Relaxed structures from a DFT study of the In vacancy at the P core of the perfect 60° dislocation in InP (F-43m)

They can include metastable forms and reference structures, such as a clean host or a free molecule. Learned potentials proposed many of the starting structures, and made any amorphous part.

The defect in the dipole's cell (In287P288, charge +3), relaxed in r2SCAN:
575
Lattice="19.6787 -20.5315 -0.9592 23.5939 20.5315 0.4259 0 0 16.707" pbc="T T T"
P 25.749 -0.474 -0.313
P 11.199 -0.679 -0.051
P 23.915 -3.847 -0.032
In 19.007 -2.977 -0.042
In 26.335 -2.993 -0.032
In 24.05 -16.701 0.125
P 21.701 -7.257 0.143
In 24.112 -6.41 0.113
P 16.643 -3.866 0.063
P 31.579 -3.555 0.104
P 21.583 -17.545 0.153
In 16.823 -16.667 0.239
P 24.17 -14.123 0.198
In 26.608 -13.258 0.237
In 19.356 -13.237 0.248
P 26.648 -10.668 0.21
In 21.783 -9.822 0.205
In 29.077 -9.78 0.241
P 29.088 -7.171 0.159
In 16.877 -6.414 0.223
In 31.519 -6.209 0.205
P 16.957 -14.111 0.321
P 19.377 -10.677 0.264
In 14.608 -9.826 0.385
P 14.506 -7.285 0.393
In 34.216 -2.885 0.397
P 12.236 -10.706 0.527
In 11.973 -3.099 0.465
P 42.297 -0.461 0.511
In 9.769 -6.559 0.621
In 37.511 0.442 0.585
P 7.382 -7.342 0.733
P 35.039 -0.411 0.669
P 38.02 2.969 0.745
P 9.683 -4.05 0.761
In 5.439 -2.934 0.859
In 33.46 4.053 0.922
In 35.86 7.306 0.874
P 6.483 -0.521 0.992
In 1.538 0.434 0.974
P 33.448 6.558 0.986
P 31.105 3.16 1.061
In 31.008 10.669 1.08
In 9.137 0.441 1.221
P 9.317 2.983 1.187
In 28.662 7.33 1.161
P 28.614 9.857 1.185
P 11.799 6.341 1.297
P 26.309 6.41 1.3
P 21.49 9.818 1.337
P 14.222 9.866 1.275
In 16.659 10.699 1.331
In 23.887 10.692 1.291
P 16.742 13.28 1.323
P 23.962 13.252 1.319
In 19.189 14.111 1.349
In 26.355 14.15 1.259
P 26.608 16.703 1.341
In 11.846 3.732 1.361
In 26.448 3.865 1.366
P 19.12 6.4 1.402
In 14.215 7.263 1.352
In 21.525 7.255 1.377
P 19.448 16.674 1.405
In 21.915 17.563 1.387
P 16.857 2.981 1.494
P 24.102 2.952 1.488
In 19.271 3.838 1.506
P 14.868 -0.507 1.614
P 29.321 -0.419 1.741
In 17.241 0.438 1.698
In 24.512 0.419 1.74
P 22.136 -0.463 1.764
In 22.637 -2.992 2.027
In 31.441 0.838 2.033
P 20.24 -3.845 2.067
P 27.67 -3.799 2.092
In 15.45 -2.995 2.14
In 30.12 -2.894 2.134
In 20.398 -16.672 2.247
P 25.367 -7.245 2.214
In 20.473 -6.402 2.223
In 27.791 -6.376 2.231
P 17.972 -17.561 2.308
P 20.542 -14.109 2.322
In 22.965 -13.253 2.286
P 22.996 -10.681 2.291
P 30.28 -10.694 2.344
In 25.418 -9.822 2.29
P 18.083 -7.262 2.312
P 32.734 -7.143 2.315
In 15.811 -13.22 2.419
In 18.185 -9.816 2.356
In 35.209 -6.375 2.447
P 15.796 -10.675 2.464
In 13.33 -6.475 2.509
P 13.161 -3.945 2.521
P 35.413 -3.797 2.488
In 37.935 -2.979 2.529
In 11.03 -9.886 2.617
P 38.642 -0.479 2.649
In 41.11 0.432 2.594
P 10.973 -7.368 2.684
In 6.27 -6.447 2.841
In 34.084 0.672 2.799
In 36.965 3.927 2.847
In 8.755 -3.126 2.944
P 37.021 6.455 2.946
P 6.37 -3.908 2.973
In 5.156 0.421 3.035
P 34.577 3.157 2.987
P 2.63 -0.448 3.088
In 32.261 7.361 3.085
P 5.546 2.972 3.19
In 29.926 4.026 3.16
P 29.873 6.536 3.235
P 32.213 9.875 3.151
In 8.036 3.796 3.28
P 8.127 6.382 3.296
In 27.442 10.711 3.285
In 13.008 10.768 3.349
P 27.473 13.252 3.342
In 10.575 7.227 3.373
In 25.114 7.271 3.392
P 17.867 9.825 3.425
P 25.064 9.823 3.375
In 20.287 10.676 3.425
P 20.373 13.243 3.435
In 22.788 14.121 3.411
In 25.48 17.592 3.428
P 9.566 -0.714 3.457
P 13.148 2.878 3.471
P 27.648 3.001 3.459
P 15.46 6.396 3.457
P 22.733 6.391 3.468
In 17.883 7.251 3.48
P 23.05 16.679 3.473
In 13.587 0.315 3.642
P 20.51 2.968 3.613
In 15.564 3.816 3.555
In 22.896 3.836 3.565
P 18.504 -0.446 3.825
In 20.894 0.426 3.82
In 28.074 0.49 3.791
P 25.747 -0.472 3.862
P 23.907 -3.846 4.14
In 19.019 -2.968 4.14
In 26.329 -2.992 4.143
P 21.555 -17.541 4.336
In 24.013 -16.674 4.321
P 21.695 -7.26 4.317
P 29.088 -7.18 4.336
In 24.106 -6.41 4.288
P 16.66 -3.858 4.251
P 31.581 -3.56 4.28
In 16.837 -16.676 4.41
P 24.157 -14.106 4.38
In 26.601 -13.267 4.422
In 19.362 -13.246 4.421
P 19.375 -10.683 4.439
P 26.647 -10.677 4.387
In 21.782 -9.828 4.38
In 29.077 -9.793 4.422
In 16.883 -6.406 4.402
In 31.518 -6.216 4.382
P 16.96 -14.115 4.496
In 14.614 -9.837 4.569
P 14.52 -7.3 4.591
In 34.222 -2.888 4.571
P 11.454 -0.655 4.574
P 12.233 -10.696 4.687
In 12.059 -3.109 4.671
P 42.21 -0.465 4.689
In 37.537 0.434 4.749
In 9.802 -6.609 4.811
P 35.059 -0.417 4.839
P 7.399 -7.349 4.905
P 38.032 2.962 4.916
P 9.784 -4.116 4.995
In 35.859 7.314 5.043
In 5.342 -2.938 5.072
In 33.462 4.051 5.093
P 6.08 -0.462 5.242
In 1.401 0.455 5.154
P 31.107 3.158 5.232
P 33.45 6.556 5.153
In 28.663 7.33 5.337
In 31.009 10.664 5.253
P 9.227 2.923 5.414
P 28.614 9.856 5.36
In 26.333 14.139 5.441
In 8.574 0.429 5.49
In 11.792 3.652 5.521
In 26.448 3.865 5.541
P 11.776 6.283 5.474
P 26.31 6.41 5.477
In 14.191 7.232 5.527
P 14.208 9.842 5.452
P 21.482 9.812 5.514
In 16.644 10.684 5.506
In 23.879 10.686 5.468
P 23.942 13.245 5.497
P 16.727 13.267 5.499
In 19.171 14.102 5.522
P 26.539 16.69 5.529
P 19.113 6.395 5.578
In 21.519 7.251 5.553
P 19.415 16.666 5.578
In 21.872 17.554 5.554
P 16.854 2.972 5.672
P 24.102 2.951 5.665
In 19.265 3.834 5.682
P 14.896 -0.519 5.825
P 22.138 -0.463 5.941
P 29.323 -0.419 5.916
In 17.253 0.43 5.888
In 24.513 0.419 5.918
In 22.64 -2.992 6.207
In 31.45 0.832 6.192
P 20.244 -3.845 6.25
P 27.669 -3.799 6.265
In 15.475 -2.991 6.341
In 30.12 -2.895 6.307
In 20.392 -16.673 6.442
P 25.365 -7.245 6.387
In 20.473 -6.403 6.401
In 27.789 -6.376 6.404
P 17.967 -17.565 6.493
P 20.539 -14.11 6.506
In 22.961 -13.253 6.48
P 22.993 -10.681 6.471
P 30.276 -10.721 6.523
In 18.184 -9.816 6.533
In 25.415 -9.823 6.467
P 18.081 -7.26 6.494
P 32.729 -7.155 6.493
In 15.813 -13.222 6.598
In 35.202 -6.384 6.626
P 15.795 -10.675 6.653
In 13.343 -6.486 6.71
P 13.196 -3.963 6.75
P 35.406 -3.805 6.669
In 37.926 -2.985 6.715
In 11.039 -9.913 6.798
P 38.626 -0.483 6.839
In 41.086 0.43 6.798
P 10.993 -7.4 6.88
In 6.265 -6.471 7.005
In 34.094 0.67 6.964
In 36.969 3.92 7.015
P 6.363 -3.938 7.125
In 8.745 -3.149 7.106
P 37.023 6.45 7.111
P 34.578 3.157 7.159
P 2.425 -0.44 7.288
In 4.857 0.483 7.251
In 29.926 4.017 7.333
In 32.264 7.343 7.256
P 32.22 9.854 7.316
P 5.486 2.987 7.393
P 29.873 6.526 7.408
In 7.993 3.793 7.505
P 8.108 6.375 7.489
P 25.058 9.815 7.55
In 27.437 10.699 7.461
In 13.001 10.752 7.527
P 27.466 13.238 7.515
P 13.121 2.862 7.636
P 27.648 2.996 7.634
P 15.444 6.376 7.632
P 22.729 6.386 7.643
In 10.568 7.19 7.556
In 25.11 7.265 7.568
P 17.853 9.812 7.601
In 20.271 10.664 7.6
P 20.349 13.231 7.611
In 22.76 14.108 7.586
In 25.391 17.582 7.603
P 9.442 -0.712 7.66
In 15.545 3.796 7.726
In 22.893 3.833 7.741
In 17.867 7.238 7.655
P 22.982 16.667 7.651
In 13.463 0.295 7.763
P 20.507 2.963 7.789
P 18.517 -0.455 8.008
P 25.748 -0.474 8.039
In 20.904 0.423 8.003
In 28.075 0.486 7.966
P 23.912 -3.847 8.318
In 19.025 -2.977 8.33
In 26.333 -2.993 8.319
P 21.545 -17.539 8.539
P 21.697 -7.258 8.494
P 29.087 -7.179 8.508
In 24.108 -6.411 8.464
P 16.662 -3.857 8.459
P 31.58 -3.56 8.455
In 16.829 -16.679 8.592
In 24.012 -16.681 8.555
P 24.153 -14.109 8.576
In 26.595 -13.26 8.615
In 19.359 -13.245 8.602
P 19.375 -10.682 8.617
P 26.644 -10.671 8.564
In 21.781 -9.825 8.559
In 29.075 -9.791 8.592
In 16.881 -6.406 8.588
In 31.517 -6.215 8.557
P 16.959 -14.119 8.675
In 14.613 -9.825 8.761
P 14.515 -7.283 8.808
In 12.027 -3.063 8.84
In 34.22 -2.887 8.751
P 11.334 -0.616 8.799
P 12.245 -10.724 8.862
P 42.182 -0.467 8.903
In 37.526 0.436 8.938
In 9.793 -6.623 8.983
P 35.049 -0.414 9.019
P 7.401 -7.396 9.054
P 38.023 2.964 9.096
P 9.769 -4.125 9.161
In 5.271 -2.986 9.192
In 35.866 7.29 9.216
P 5.894 -0.494 9.332
In 33.462 4.047 9.27
P 33.45 6.553 9.332
In 1.361 0.463 9.415
P 31.107 3.155 9.408
In 31.016 10.623 9.418
In 28.66 7.313 9.509
P 28.613 9.837 9.532
P 9.175 2.855 9.621
P 14.2 9.825 9.63
In 23.866 10.673 9.64
In 26.311 14.116 9.607
In 8.321 0.398 9.667
In 11.746 3.576 9.689
In 26.447 3.857 9.717
P 11.761 6.234 9.662
P 26.305 6.4 9.651
In 14.17 7.21 9.7
In 21.511 7.241 9.727
P 21.469 9.802 9.687
In 16.637 10.673 9.684
P 23.921 13.23 9.667
P 16.72 13.257 9.678
In 19.164 14.095 9.705
P 26.476 16.666 9.68
P 24.1 2.946 9.84
P 16.841 2.959 9.847
P 19.106 6.385 9.751
P 19.404 16.66 9.766
In 21.857 17.55 9.756
In 19.257 3.824 9.856
P 14.857 -0.527 9.981
P 22.139 -0.467 10.125
P 29.322 -0.421 10.092
In 17.247 0.415 10.051
In 24.514 0.415 10.096
P 20.254 -3.848 10.434
P 27.671 -3.799 10.441
In 22.648 -2.994 10.386
In 31.445 0.833 10.377
In 15.446 -2.993 10.537
In 30.121 -2.895 10.484
In 20.378 -16.666 10.633
P 22.994 -10.674 10.65
In 25.416 -9.817 10.643
P 25.366 -7.241 10.564
In 20.478 -6.405 10.581
In 27.792 -6.376 10.579
P 17.956 -17.563 10.679
P 20.536 -14.105 10.688
In 22.959 -13.244 10.665
P 30.278 -10.704 10.692
In 18.187 -9.818 10.712
P 18.088 -7.264 10.672
P 32.732 -7.147 10.668
In 15.81 -13.227 10.774
P 15.799 -10.682 10.831
In 35.206 -6.379 10.804
In 13.309 -6.415 10.906
P 35.407 -3.8 10.85
In 37.927 -2.982 10.905
In 11.047 -9.943 10.963
P 11.002 -7.434 11.03
P 13.125 -3.865 10.966
P 38.618 -0.479 11.029
In 41.077 0.433 11.01
In 34.087 0.672 11.147
P 6.226 -4.103 11.215
In 8.571 -3.312 11.233
In 36.964 3.922 11.198
P 34.574 3.158 11.34
P 37.019 6.452 11.3
In 32.262 7.344 11.436
P 2.486 -0.454 11.508
In 4.942 0.432 11.47
In 29.926 4.016 11.51
P 32.216 9.856 11.503
P 5.544 2.948 11.587
P 29.871 6.525 11.586
In 27.413 10.65 11.63
In 29.824 13.918 11.581
P 8.115 6.374 11.662
In 10.563 7.212 11.725
In 25.099 7.244 11.743
P 25.034 9.789 11.723
In 13.004 10.763 11.7
P 27.419 13.18 11.679
P 27.647 2.995 11.811
In 8.095 3.774 11.788
P 15.444 6.384 11.809
P 22.718 6.374 11.819
In 17.875 7.236 11.83
P 17.855 9.811 11.778
In 20.275 10.663 11.777
P 20.354 13.23 11.79
In 22.767 14.106 11.766
P 23.001 16.665 11.838
In 25.416 17.572 11.794
P 13.093 2.884 11.867
In 15.556 3.814 11.905
In 22.888 3.822 11.916
P 20.502 2.957 11.962
P 8.474 -0.804 12.051
In 13.858 0.474 12.06
In 28.075 0.486 12.143
P 18.496 -0.456 12.189
P 25.75 -0.476 12.217
In 20.89 0.418 12.18
P 23.916 -3.847 12.498
In 19.027 -2.974 12.505
In 26.336 -2.994 12.497
In 24.113 -6.41 12.643
P 16.667 -3.864 12.623
P 31.58 -3.556 12.633
P 21.548 -17.537 12.716
In 24.013 -16.686 12.691
P 24.164 -14.112 12.746
P 26.646 -10.663 12.74
In 21.783 -9.823 12.738
P 21.702 -7.258 12.674
P 29.089 -7.173 12.685
In 31.519 -6.211 12.733
In 16.823 -16.673 12.775
In 26.609 -13.251 12.779
In 19.355 -13.24 12.78
P 19.378 -10.68 12.795
In 29.078 -9.784 12.766
In 16.882 -6.414 12.762
P 16.956 -14.116 12.854
In 14.606 -9.83 12.926
In 34.217 -2.885 12.93
P 14.513 -7.288 12.956
In 11.782 -2.946 12.985
P 12.232 -10.707 13.057
In 9.789 -6.729 13.13
P 10.46 -0.544 13.111
P 42.226 -0.461 13.092
In 37.515 0.439 13.123
P 35.041 -0.412 13.201
P 7.37 -7.404 13.254
P 9.676 -4.252 13.253
In 5.36 -3.055 13.319
P 6.48 -0.677 13.252
P 38.019 2.966 13.278
In 35.859 7.304 13.403
In 33.459 4.052 13.45
P 33.446 6.558 13.514
In 1.425 0.453 13.625
P 31.104 3.16 13.589
In 30.996 10.616 13.61
In 28.655 7.306 13.69
P 28.598 9.828 13.712
P 9.325 2.714 13.753
P 11.806 6.335 13.826
P 26.301 6.396 13.83
P 14.222 9.866 13.804
In 23.873 10.674 13.82
P 23.936 13.232 13.845
In 26.33 14.109 13.783
In 11.673 3.717 13.897
In 26.445 3.854 13.895
P 19.11 6.388 13.93
In 21.515 7.243 13.905
In 14.207 7.262 13.886
P 21.476 9.805 13.865
In 16.657 10.697 13.862
P 16.737 13.278 13.855
In 19.182 14.107 13.885
P 19.43 16.671 13.948
P 26.537 16.659 13.853
In 21.891 17.556 13.947
P 24.098 2.944 14.017
P 16.847 2.964 14.023
In 19.264 3.826 14.032
P 14.817 -0.51 14.241
In 17.238 0.421 14.243
P 22.139 -0.468 14.296
P 29.32 -0.42 14.271
In 24.514 0.414 14.272
P 20.253 -3.849 14.607
P 27.672 -3.798 14.621
In 22.647 -2.995 14.563
In 31.44 0.838 14.556
P 25.368 -7.241 14.744
In 15.403 -3.03 14.67
In 30.12 -2.893 14.662
In 20.382 -16.657 14.804
In 22.962 -13.245 14.829
P 22.997 -10.675 14.826
In 25.418 -9.817 14.821
P 18.09 -7.265 14.846
P 32.738 -7.135 14.846
In 20.478 -6.405 14.755
In 27.793 -6.375 14.758
P 17.96 -17.558 14.854
P 20.537 -14.099 14.863
In 15.808 -13.223 14.95
P 30.285 -10.678 14.873
In 18.186 -9.818 14.887
P 15.798 -10.679 14.998
In 13.295 -6.432 15.034
In 35.212 -6.371 14.981
P 13.066 -3.883 15.002
P 35.413 -3.794 15.026
In 37.934 -2.978 15.078
P 9.608 -0.705 15.131
In 11.035 -9.912 15.165
P 10.97 -7.397 15.242
P 38.624 -0.474 15.204
In 41.084 0.435 15.179
In 8.729 -3.155 15.319
In 34.079 0.675 15.327
In 6.262 -6.483 15.353
P 6.353 -3.949 15.442
In 36.96 3.927 15.377
P 34.571 3.16 15.519
P 37.018 6.455 15.478
P 2.783 -0.456 15.59
In 5.415 0.428 15.589
In 32.261 7.35 15.62
P 5.618 2.984 15.697
In 8.141 3.805 15.692
In 29.925 4.02 15.692
P 32.212 9.863 15.689
P 8.139 6.397 15.83
P 29.871 6.529 15.768
In 27.435 10.692 15.812
In 10.579 7.245 15.888
In 25.109 7.262 15.922
P 25.057 9.812 15.903
In 13.014 10.778 15.877
P 27.464 13.231 15.864
In 22.796 14.123 15.945
P 13.138 2.953 15.99
P 27.647 2.998 15.991
P 15.468 6.407 15.986
P 22.728 6.385 15.997
In 17.89 7.257 16.011
P 17.872 9.83 15.956
In 20.291 10.679 15.956
P 20.38 13.246 15.967
P 23.077 16.682 16.01
In 25.515 17.603 15.965
P 20.506 2.963 16.141
In 15.571 3.83 16.084
In 22.893 3.831 16.093
In 13.51 0.43 16.24
In 20.896 0.423 16.349
In 28.074 0.488 16.322
P 18.504 -0.452 16.359
